First-principles data

According to PBEsol, SiCP2 (P1) has a volume per atom of 15.3 A^3/atom.
At the TM level, In4AgPd3Ca2 (P-4m2) (remark: doubtful: it includes the strain energy of another functional's geometry) shows an E_form of -0.44 eV atom⁻¹.
According to PET-OMat-S (machine-learned potential), Ir4CrV3Mn8 (Pm-3m) has a G_VRH of 61.83 GPa, a VRH Young's modulus of 165.1 GPa, a stiffness matrix element C11 of 204.3 GPa, a stiffness matrix element C12 of 148.3 GPa, a stiffness matrix element C44 of 104.3 GPa and a ν (Hill average) of 0.335.
At the LDA level, AlGaS2 (Cm) (remark: doubtful) shows an effective mass of electrons of 0.49 m0.